## HfVS4 (#164), neutral vanadium on the hafnium site, 36-atom simulation cell
r²SCAN+D3(BJ) results
density of electronic states g(E) within roughly 0.4 eV on either side of the Fermi level: 0.472 states/eV per atom
spin polarization near EF: 88.93 %
total magnetization of the cell: 7.141 Bohr magnetons
largest single-site spin moment (m_max): 1.362 Bohr magnetons